Simulation summary

Calculations on the reaction cyclo[CCHCH(O)CHCH]* + O* → cyclo[CCCH(O)CHCH]* + OH* on Mo(321) with harmonic transition-state theory on rev-vdW-DF2 (remark: this method missed its lab check on barriers) yield a log10 of the forward rate constant in s⁻¹ (200 °C, per site at unit coverages) of -1.9, a log10 of the forward rate constant in s⁻¹ (300 °C, per site at unit coverages) of 0.8, a log10 of the forward rate constant in s⁻¹ (400 °C, per site at unit coverages) of 2.8 and a log10 of the backward rate constant in s⁻¹ (300 °C, per site at unit coverages) of 0.1.
Calculations on the reaction HfCl4 → HfCl3* + Cl* at a full inhibitor layer of butanoic acid (bound by nPrCOOH → C4H7O* + O* + ½ H2; 4.0 per nm²) on W (110), bare (1.48 nm² supercell, gas pressure 10 Pa) with transition-state theory on rev-vdW-DF2//r2SCAN+rVV10 (remark: not checked against measurements; a lower path may exist; from a constrained structure, not a true saddle; the inhibitors move aside, over an unknown barrier; the top may be a constrained point on the way into the layer; with estimated vibrations) yield a Arrhenius activation energy of the reaction from the adsorbed state (250 °C) of 0.50 eV, a log10 of the rate constant of the reaction from the adsorbed state in s⁻¹ (250 °C) of 8.5, a log10 of the reverse rate constant in s⁻¹ (250 °C) of 10.9 and a log10 of the forward rate per site in s⁻¹, ignoring the reverse reaction (250 °C) of 2.6.
With HSE06 (relaxed in HSE06), we obtain for interstitial oxygen in amorphous indium gallium zinc oxide (In:Ga:Zn = 5:1:6) (at a site where it rests at charge 0 as a peroxide ion, with O bonded to In at 2.24 Å, In at 2.31 Å, Zn at 2.42 Å, and O bonded to In at 2.20 Å, In at 2.31 Å, In at 2.35 Å) (remark: a learned potential made the glass; not checked against measurements, and a related check on crystals missed; one site in one model) a transition level below conduction band (0/-1) of 0.18 eV, a transition level below conduction band (-1/-2) of 1.11 eV, a transition level above valence band (0/-2) of 1.59 eV, a transition level above valence band (0/-1) of 2.06 eV and a transition level above valence band (-1/-2) of 1.13 eV.
Calculations on 2-dimethylaminoethanol adsorbed on α-cristobalite SiO2(101) with 4.9 single silanols per nm² (adsorbed without dissociation, 0.61/nm²) with r2SCAN+rVV10 yield a shortest hydrogen bond (O-H···N, from the surface's H to the acceptor) of 1.52 Å, a largest change in O-H bond length on adsorption of 0.019 Å, a largest change in C-O bond length on adsorption of 0.016 Å and a largest change in C-N bond length on adsorption of 0.013 Å.
Calculations on hydroxylated monoclinic HfO2(-111), with 2.3 terminal OH and 2.3 bridging OH per nm², after replacing 3.1 OH per nm² by Br (1.31 nm² cell) with HSE06//r2SCAN+rVV10 yield a highest occupied level of the slab's upper half (relative to vacuum) of -7.42 eV and a lowest unoccupied level of the slab's upper half (relative to vacuum) of -2.39 eV.
Calculations on the N_O–W_In center in InGaZnO₄ (P2/m) (Ga and Zn ordered in rows, charge +2, Cs symmetry, local vibrational mode: the only one, mainly a stretch of W-N) with PBEsol at r2SCAN's lattice (remark: its lab check passed, but had no case like this) yield a harmonic wavenumber of 887 cm-1.
Calculations on the Al_Si–Au_Si center in Si-I (net magnetization 1 μB (q = -1), 0 μB (q = -2)) with HSE06 yield a mass-weighted displacement ΔQ between the charge states (-1/-2) of 2.29 amu^½ Å and a largest displacement of an atom between the charge states (-1/-2) of 0.12 Å.
Calculations on Br₂/H(1 ML, fcc)/Ru(0001) (adsorbed without dissociation, 0.99/nm²) with r2SCAN+rVV10 (remark: at best metastable, as a reacted form is lower in r2SCAN+rVV10) yield a shortest bond from adsorbate Br to surface Ru of 3.34 Å and a largest change in Br-Br bond length on adsorption of 0.088 Å.
Calculations on the gas-phase reaction TiCl3(SMe) → TiCl3 + SMe with a collision-limit estimate on r2SCAN-D4//PBE0-D3(BJ) (remark: not checked against measurements) yield a log10 of an upper bound on the high-pressure rate constant in s⁻¹ (200 °C) of -13.6, a log10 of an upper bound on the high-pressure rate constant in s⁻¹ (300 °C) of -8.2 and a log10 of an upper bound on the high-pressure rate constant in s⁻¹ (400 °C) of -4.4.
Calculations on an N atom (in ClH3NSi; bonded to 2 H and Si; accepting an H bond from N) of the adsorbed product of the step N-SiHCl2* + NH3 → N-SiHCl(NH2)* + HCl (earlier: SiHCl3 binds at N-H and loses Cl as HCl) on (0001) face of beta-Si₃N₄ bearing 6.0 NH₂ and 6.0 NH species per square nanometre (0.67 nm⁻² coverage) with r2SCAN+rVV10 (remark: the product may have lower forms) yield a bond length N-H of 1.01 Å, a bond length N-Si of 1.71 Å, a hydrogen-bond length from H to its acceptor (accepted from N) of 2.38 Å and a height above the adsorbate-free surface's top heavy atom of 2.2 Å.
With r²SCAN, we obtain for a (110)-oriented NbAl₃ surface (I4/mmm) (D022 structure, 16.3 Å slab, relaxed in the 1×1 cell, cut between atomic planes 1.35 Å apart, with Al outermost on one side and Nb and Al on the other, on the side cut with Nb and Al outermost, for the Al atom 1.25 Å below the outermost atom) (remark: r2SCAN probably overstates the clean faces' magnetism) an outward displacement from the bulk site of 0.10 Å, a lateral displacement from the bulk site of 0.17 Å, a Bader charge of 0.12 e and a shortest Al-Nb distance of 2.701 Å.
With HSE06, we obtain for the F_O–Hᵢ center in HfZrO₄ (Pc) (polar orthorhombic phase, Hf and Zr in alternate (001) planes, charge +1, spin 1/2, on the O site with 1 Hf and 2 Zr at a mean 2.11 Å, about C1 symmetry, nucleus: Hf with 7 O at 2.04 to 2.27 Å, 3.22 Å from the atom with the most spin) (remark: this charge is never the stable one) a net spin on the atom (in its Voronoi cell) of 0.089 electrons, a net p spin on the atom (in its PAW sphere) of 0.002 electrons and a net d spin on the atom (in its PAW sphere) of 0.070 electrons.
With HSE06, we obtain for the Hᵢ–Oᵢ center in monoclinic ZrO₂ (P2₁/c) (charge 0, spin 1/2, about C1 symmetry, nucleus: O with 3 Zr at 2.04 to 2.13 Å, 2.38 Å from the atom with the most spin) (remark: this charge is never the stable one) an isotropic ¹⁷O hyperfine coupling a of -23.6 MHz, an axial ¹⁷O hyperfine coupling b (A∥ = a + 2b) of -12.2 MHz, a quadrupole coupling eQVzz/h of ¹⁷O of 0.90 MHz, a field-gradient asymmetry η of 0.54, a net spin on the atom (in its Voronoi cell) of 0.069 electrons and a net s spin on the atom (in its PAW sphere) of 0.003 electrons.
Calculations on Al at the coincidence interface of Rh(111) with Al-terminated α-Al2O3(0001) (one solute atom per 0.75 nm², matched at 3:1 surface cells, rotated by 30°, Al2O3 strained by -2.2% and -2.2%) with PBEsol (remark: not checked against measurements; an idealized interface, with no sites tried inside the Al2O3; the cell's two interfaces act on each other across the thin layer) yield a segregation energy from a substitutional site in bulk Rh (negative if bound) (most stable site) of -0.37 eV.
Calculations on the Si_Ga–Fᵢ center in wurtzite GaN (charge 0, atom: F with 1 Si at 1.79 Å, 2 Ga at 2.02 Å and 5 N at 2.21 to 2.34 Å, part of the defect) with r²SCAN yield a Bader charge of F (ground state) of -0.89 e.
With ωB97M-V//ωB97X-D3(BJ), we obtain for the gas-phase ion-pair formation e⁻ + Ru(CO)4(thf) → Ru(CO)4⁻ + THF⁺ + e⁻ (thf: tetrahydrofuran) (remark: not checked against measurements) a thermochemical threshold energy at 0 K of 8.18 eV.